* MoReS3Se, 2D sheet, +1% in-plane biaxial strain: DFT-PBE (remark: doubtful) work function 4.13 eV
* TiSSe, 2D sheet: DFT-HSE06 (remark: doubtful: this k-mesh is coarse for a metal) work function 5.16 eV
* VNi3Te8, 2D sheet: DFT-r2SCAN (remark: not the ground state; doubtful) work function 4.64 eV
* MoReSe4, 2D sheet, same cell size and shape as MoReS4: DFT-PBE work function 4.18 eV
* Ge2WCrTe6, 2D sheet, +1.2% in-plane biaxial strain: DFT-PBEsol (remark: doubtful) work function 4.75 eV
* MnFeP2Te6, 2D sheet: DFT-PBEsol work function 4.49 eV
* WMoSe6, sheet: HSEsol (remark: doubtful: this k-mesh is coarse for a metal) work function 5.23 eV
* WTe2, sheet, +2% uniaxial strain in its plane, at right angles to a shortest lattice vector: DFT-PBEsol work function 4.38 eV
* GeSb2Se4, 2D sheet, +0.75% in-plane biaxial strain: DFT (LDA) (remark: doubtful) work function 4.91 eV
* GeIn2Te4, 2D sheet, -0.75% in-plane biaxial strain: DFT-PBEsol work function 5.15 eV
* SnSeTe, 2D sheet, same cell size and shape as MoSeTe: DFT-PBEsol (remark: doubtful) work function 5.38 eV
* WS2, sheet: DFT (LDA) work function 5.13 eV
* C, 2D sheet, -1.5% in-plane biaxial strain: rSCAN (remark: doubtful) work function 4.18 eV
* ZrSnSSe3, 2D sheet: DFT-PBEsol work function 5.95 eV
* Hf2ZrSnSe8, sheet, -1% biaxial strain in its plane: DFT-PBEsol work function 5.57 eV
* MnSiS3, 2D sheet: DFT (LDA) (remark: doubtful) work function 4.53 eV
* TiVS4, 2D sheet: DFT (LDA) work function 5.79 eV
* CrTe2, sheet: DFT-PBEsol work function 4.87 eV
* VSnSe4, 2D sheet, -0.75% in-plane biaxial strain: PW91 work function 5.64 eV
* MoReS2Se2, 2D sheet: DFT (LDA) (remark: doubtful) work function 4.66 eV
* TiVSe2Te2, 2D sheet, -2% in-plane biaxial strain: DFT-PBEsol (remark: doubtful) work function 4.58 eV
* V2Te2P, 2D sheet: WC work function 4.60 eV
* NiSe, 2D sheet, +4% in-plane biaxial strain: DFT-PBEsol work function 4.60 eV
* WVS2Te2, 2D sheet, +3% in-plane biaxial strain: DFT-r2SCAN (remark: doubtful) work function 4.81 eV